DFT results

At the r2SCAN+rVV10 level, DyRbGeBr₆ [P312, no. 149] shows an average volume per atom of 36.3 Å^3/atom.
According to r2SCAN+rVV10, KCsO [R3m, no. 160] has an average volume per atom of 26.9 Å^3/atom.
According to r2SCAN meta-GGA, Hf4Sb2AsP [P-3m1] has an average volume per atom of 21.1 Å^3/atom.
At the r2SCAN meta-GGA level, ScAgSrSe₃ [C2/m, no. 12] shows an average volume per atom of 24.6 Å^3/atom.
At the r2SCAN meta-GGA level, MgPd8As2 [Cm] shows an average volume per atom of 15.6 Å^3/atom.
At the r2SCAN meta-GGA level, CuNi₃Ti₄ [P2, no. 3] shows an average volume per atom of 13.6 Å^3/atom.
At the r2SCAN+U level, NpKRbBr₆ [P3̄1c, no. 163] shows an average volume per atom of 42.3 Å^3/atom.
According to r2SCAN meta-GGA, Cu₄Pd₃Hf₂ [C2/m, no. 12] has an average volume per atom of 14.6 Å^3/atom.
According to r2SCAN+rVV10, SnK₃Br₆ [R3̄, no. 148] has an average volume per atom of 37.0 Å^3/atom.
At the r2SCAN+rVV10 level, ScCsP₂Se₃S₄ [C2, no. 5] shows an average volume per atom of 27.6 Å^3/atom.
According to r2SCAN meta-GGA, Ga₂LaCa [P4/mmm, no. 123] has an average volume per atom of 25.6 Å^3/atom.
According to r2SCAN meta-GGA, RuBiY₂O₈ [Cmmm, no. 65] has an average volume per atom of 13.6 Å^3/atom.
According to r2SCAN meta-GGA, PuIn₂Ba₃O₉ [P3̄m1, no. 164] has an average volume per atom of 15.3 Å^3/atom.
At the r2SCAN meta-GGA level, ScPdGa [Pnma] shows an average volume per atom of 17.2 Å^3/atom.
At the r2SCAN meta-GGA level, IrAuS₂ [C2/c, no. 15] shows an average volume per atom of 18.7 Å^3/atom.
According to r2SCAN+rVV10, NpCd₂Tl₃Se₆ [C2/m, no. 12] has an average volume per atom of 27.0 Å^3/atom.